bare Ru(0001) surface, I atom (bonded to H, and to Ru of the surface) of intact adsorbed HI, coverage 0.99 per nm²; r2SCAN+rVV10 (remark: at best metastable, as a reacted form is lower); I–H bond length 1.65 angstrom; bond length between adsorbate I and surface Ru 2.67 angstrom; perpendicular height above the outermost heavy atom of the adsorbate-free substrate 2.7 angstrom